Computed values

Ir2LaSrGe4 [Amm2]; r²SCAN; electrons per atom (filled shells, La 5d): 2.1; band centre from the Fermi level (filled shells, La 5d): -2.60 eV; electrons per atom (filled shells, La 4f): 0.2; band centre from the Fermi level (filled shells, La 4f): -1.78 eV; electrons per atom (filled shells, Ir 5d): 8.1; band centre from the Fermi level (filled shells, Ir 5d): -2.89 eV
Bi4PtRhBa2 [Amm2]; r2SCAN+rVV10; electrons per atom (filled shells, Ba 5p): 6.0; band centre from the Fermi level (filled shells, Ba 5p): -13.99 eV; electrons per atom (filled shells, Rh 4d): 8.6; band centre from the Fermi level (filled shells, Rh 4d): -2.25 eV; electrons per atom (filled shells, Pt 5d): 9.2; band centre from the Fermi level (filled shells, Pt 5d): -3.27 eV
C14H19NO [P21]; r2SCAN+rVV10; electrons per atom (filled shells, N 2p): 3.6; band centre from the valence band top (filled shells, N 2p): -3.02 eV
Cr2AlTl3Se6 [C2/m]; r²SCAN; electrons per atom (filled shells, Se 4p): 4.6; band centre from the Fermi level (filled shells, Se 4p): -3.23 eV
Sr2BaGe3O9 [P-1]; r²SCAN; electrons per atom (filled shells, O 2p): 5.1; band centre from the valence band top (filled shells, O 2p): -1.86 eV
Al4CuBa2Si3 [P-4m2]; r²SCAN; electrons per atom (filled shells, Si 3p): 3.2; band centre from the Fermi level (filled shells, Si 3p): -3.57 eV
PtRu2Hf3 [P4/mmm]; r²SCAN; electrons per atom (filled shells, Hf 5d): 2.9; band centre from the Fermi level (filled shells, Hf 5d): -3.25 eV; electrons per atom (filled shells, Ru 4d): 7.4; band centre from the Fermi level (filled shells, Ru 4d): -2.94 eV; electrons per atom (filled shells, Pt 5d): 8.9; band centre from the Fermi level (filled shells, Pt 5d): -4.30 eV
Sn4Pt2Co [R-3m]; r²SCAN; electrons per atom (filled shells, Co 3d): 7.8; band centre from the Fermi level (filled shells, Co 3d): -2.13 eV; electrons per atom (filled shells, Pt 5d): 9.0; band centre from the Fermi level (filled shells, Pt 5d): -4.05 eV; electrons per atom (filled shells, Sn 5s): 1.5; band centre from the Fermi level (filled shells, Sn 5s): -7.60 eV
CdBiO2I [P21/m]; r2SCAN+rVV10; electrons per atom (filled shells, Bi 6s): 1.7; band centre from the valence band top (filled shells, Bi 6s): -8.52 eV; electrons per atom (filled shells, Bi 6p): 1.5; band centre from the valence band top (filled shells, Bi 6p): -3.53 eV; electrons per atom (filled shells, Cd 4d): 9.9; band centre from the valence band top (filled shells, Cd 4d): -7.23 eV
C12H14Cr2N2O7 [P21]; r2SCAN+rVV10; electrons per atom (filled shells, C 2p): 2.9; band centre from the valence band top (filled shells, C 2p): -4.70 eV; electrons per atom (filled shells, O 2p): 4.7; band centre from the valence band top (filled shells, O 2p): -1.78 eV
Zr6FeZn [I4/mmm]; r²SCAN; electrons per atom (filled shells, Zr 4d): 3.2; band centre from the Fermi level (filled shells, Zr 4d): -1.46 eV; electrons per atom (filled shells, Fe 3d): 6.8; band centre from the Fermi level (filled shells, Fe 3d): -1.71 eV; electrons per atom (filled shells, Zn 3d): 9.9; band centre from the Fermi level (filled shells, Zn 3d): -7.40 eV
CuCoLa2 [P4/mmm]; r²SCAN; electrons per atom (filled shells, La 5d): 2.4; band centre from the Fermi level (filled shells, La 5d): -1.96 eV; electrons per atom (filled shells, La 4f): 0.2; band centre from the Fermi level (filled shells, La 4f): -1.40 eV; electrons per atom (filled shells, Co 3d): 7.8; band centre from the Fermi level (filled shells, Co 3d): -1.98 eV
Sn3Zn2O8 [P63mc]; r²SCAN; electrons per atom (filled shells, Zn 3d): 10; band centre from the valence band top (filled shells, Zn 3d): -4.06 eV; electrons per atom (filled shells, Sn 5s): 0.7; band centre from the valence band top (filled shells, Sn 5s): -6.37 eV; electrons per atom (filled shells, Sn 5p): 0.9; band centre from the valence band top (filled shells, Sn 5p): -3.75 eV
GaInZnSeS3 [P1]; r²SCAN; electrons per atom (filled shells, Zn 3d): 10; band centre from the valence band top (filled shells, Zn 3d): -6.04 eV; electrons per atom (filled shells, In 5s): 1.0; band centre from the valence band top (filled shells, In 5s): -5.96 eV; electrons per atom (filled shells, In 5p): 1.5; electrons per atom (filled shells, Ga 4s): 1.0
ordered K0.5Na0.5NpBr4 [P-1]; r2SCAN+U; electrons per atom (filled shells, K 3p): 6.0; band centre from the valence band top (filled shells, K 3p): -12.84 eV; electrons per atom (filled shells, Np 6d): 1.6; electrons per atom (filled shells, Np 5f): 4.2; band centre from the valence band top (filled shells, Np 5f): -0.50 eV; electrons per atom (filled shells, Br 4p): 5.4
AlGaPd2Sr [P4/nmm]; r²SCAN; electrons per atom (filled shells, Pd 4d): 9.4; band centre from the Fermi level (filled shells, Pd 4d): -3.49 eV; electrons per atom (filled shells, Ga 4s): 1.3; band centre from the Fermi level (filled shells, Ga 4s): -6.25 eV; electrons per atom (filled shells, Ga 4p): 2.2; band centre from the Fermi level (filled shells, Ga 4p): -2.72 eV